We ran LAK on CoPt2NiSi4 (Pm) and found that its mean density of states in a window of roughly ±0.4 eV centred on E_F is 0.247 states/eV per atom.
When a neutral titanium-site vacancy (VTi) in Ni5Ti (No. 216) (24-atom cell) is calculated with r2SCAN, the mean density of states in a window of roughly ±0.4 eV centred on E_F is 1.304 states/eV per atom.
When C substituting for N (next to 4 Hf and 2 Ti) in HfTiN2 (P4/mmm) (under +2% of biaxial strain in the (001) plane, 1 in 16) is calculated with PBEsol, the mean density of states in a window of roughly ±0.4 eV centred on E_F is 0.400 states/eV per atom.
When a 2D form of In2Te3 is calculated with PBE (remark: doubtful), the mean density of states in a window of roughly ±0.4 eV centred on E_F is 0.387 states/eV per atom.
We ran LAK on neutral antisite tungsten on the iridium sublattice (WIr) in Ir2O8RuW (No. 65) (24-atom cell) and found that its mean density of states in a window of roughly ±0.4 eV centred on E_F is 0.263 states/eV per atom.
When a neutral Au vacancy (next to 4 Cd and 8 Ni) in Ni3Au2Cd3 (Pmmm) (32-atom cell) is calculated with LDA, the mean density of states in a window of roughly ±0.4 eV centred on E_F is 0.661 states/eV per atom.
When neutral antisite antimony on the indium sublattice (SbIn) (next to 4 Sb) in AsIn3Sb2 (No. 156) (24-atom cell) is calculated with PBEsol, the mean density of states in a window of roughly ±0.4 eV centred on E_F is 0.161 states/eV per atom.
We ran PBEsol on a neutral germanium-site vacancy (VGe) in Ge2Ta (No. 153) (27-atom cell) and found that its mean density of states in a window of roughly ±0.4 eV centred on E_F is 0.327 states/eV per atom.